Calculations on Ba8Rh3Pt (space group R-3m) with r2SCAN+rVV10 yield a lattice strain on going from bulk to free-standing monolayer of -0.7 %, a bulk layer spacing d of 7.02 angstrom and a d_min (interlayer, atom to atom) of 4.62 angstrom.
With r2SCAN with HSE06 band edges, we obtain for O vacancy in Ruddlesden-Popper Sr2SnO4 (space group I4/mmm) (site 4e at 0 0 0.16, in the growth that favours it most) (remark: further charges may be stable) a formation energy with the Fermi level at midgap of 0.40 eV.
Calculations on the B2 AuZn(111) surface (space group Pm-3m) (outermost layer a half-occupied layer of Zn, subsurface Au) with r²SCAN yield a vertical relaxation of surface zinc (negative towards the centre of the slab) of -0.34 angstrom.
Calculations on a Ga interstitial in Lu3Ga5O12 garnet with HSE (remark: further charges may be stable) yield an E(3+/1+) - E_VBM of 4.01 eV, an E_CBM - E(3+/1+) of 1.19 eV, an E(1+/0) - E_VBM of 5.18 eV and an E_CBM - E(1+/0) of 0.03 eV.
With r²SCAN, we obtain for the YMgTl(10-10) surface (space group P-62m) (outermost layer Mg, subsurface Tl) a work function φ of 4.0 eV.
Calculations on In on Cd's site in CuCdGaS3 (space group Cm) with DD-RSH-CAM yield an E(1+/0) - E_VBM of 1.98 eV and an E_CBM - E(1+/0) of 0.02 eV.
Calculations on a defect pair of interstitial H and N on the C site in 3C-silicon carbide (space group F-43m) with HSE yield a metastable E(2+/1+) - E_VBM of 1.93 eV, a metastable E_CBM - E(2+/1+) of 0.30 eV, a metastable E(1+/0) - E_VBM of 0.47 eV and a metastable E_CBM - E(1+/0) of 1.76 eV.
With DD-RSH-CAM, we obtain for Tm on the Sr site in LiSr2(CN2)Br3 (space group Fd-3m) (remark: 4f levels left out) an E(1+/1-) - E_VBM of 5.56 eV, an E_CBM - E(1+/1-) of 1.15 eV, an E(1-/3-) - E_VBM of 6.26 eV and an E_CBM - E(1-/3-) of 0.44 eV.
With r2SCAN with HSE06 band edges, we obtain for Mg on Li's site in LiHo3Ge2O8F2 (space group C2/c) a number of unpaired electrons (q = +1) of 0.00, a number of unpaired electrons (q = 0) of 1 and a number of unpaired electrons (q = -1) of 0.00.
With r²SCAN, we obtain for a randomly substituted solid solution of Ni0.5Co0.5Si (space group P213) a formation enthalpy of -0.4 eV atom⁻¹.
With HSE, we obtain for a defect pair of interstitial O and C on the Si site in beta-silicon nitride (space group P63/m) (remark: some electrons of C_Si–O_i(-6) may be the host's own; C_Si–O_i(-6) may not be converged; C_Si–O_i can rearrange into a lower defect; C_Si(-4) can rearrange into a lower defect; some electrons of C_Si(-4) may be the host's own; C_Si(-4) may not be converged; the host may rearrange around O_i(-2)) a binding energy of the complex (positive means attraction) for Fermi energy at the conduction band edge of -1.64 eV.
With r2SCAN+rVV10, we obtain for LiCdI3 (space group C2/m) a theoretical direct gap E_g,dir with spin-orbit coupling included of 2.76 eV.
With r²SCAN, we obtain for a randomly substituted solid solution of ZnGe0.25Si0.75N2 (space group Pna21) a mean first-shell distance R for Si–N pairs of 1.75 angstrom and a mean first-shell distance R for Ge–N pairs of 1.85 angstrom.
Calculations on the BaFe2(P2O7)2(001) surface (space group P-1) (outermost layer O, subsurface PO, from the bulk band edges) with r2SCAN+U yield an ionization potential (IP) of 10.0 eV.
With r2SCAN with HSE06 band edges, we obtain for S on the F site in lithium tetrafluoroaurate (LiAuF4) (space group C2/c) (at (0.11, 0.1, 0.68), Wyckoff 8f, defect E_form minimized over allowed chemical potentials) a charge-state +3 formation energy (E_F at the VB maximum) of 2.60 eV, a charge-state +2 formation energy (E_F at the VB maximum) of 2.34 eV, a charge-state +1 formation energy (E_F at the VB maximum) of 3.42 eV, a charge-state 0 formation energy (E_F at the VB maximum) of 5.27 eV and a charge-state -1 formation energy (E_F at the VB maximum) of 8.39 eV.
With r2SCAN with HSE06 band edges, we obtain for a Si vacancy in AgCuCdSiSe4 (space group I-4) (under the most favorable growth conditions for the defect) (remark: further charges may be stable) a charge-state -4 formation energy (E_F at the VB maximum) of 8.22 eV.